Simulation summary

We ran DFT (PBEsol) on a bismuth-for-tin substitution (4-fold site) in spinel tritin tetranitride in Fd-3m (substitution level 1/12) and found that its lattice constant a is 9.115 Å, its average bond length at the dopant site (4 nearest neighbors) is 2.220 Å and its volumetric strain based on volume per atom is 2.348 %.
When a 2D sheet of BiSb3Te6 is calculated with DFT (LDA), the lattice constant a is 4.212 Å, the cell length b is 7.319 Å and the thickness between the outermost atoms is 7.354 Å.
When WMoS2Se2 in Cm is calculated with PBE+D3(BJ), the lattice constant a is 12.55 Å, the cell length b is 3.217 Å, the c-axis length is 11.13 Å, the mass density is 7.498 g/cm3, the avg. NN distance r_NN is 2.443 Å and the conventional-cell β is 98.66 degrees.
When magnesium metastannate (MgSnO3) in C2/m is calculated with DFT (PBEsol), the lattice constant a is 12.68 Å, the cell length b is 3.227 Å, the c-axis length is 6.244 Å, the mass density is 5.150 g/cm3, the avg. NN distance r_NN is 1.964 Å and the conventional-cell β is 105.5 degrees.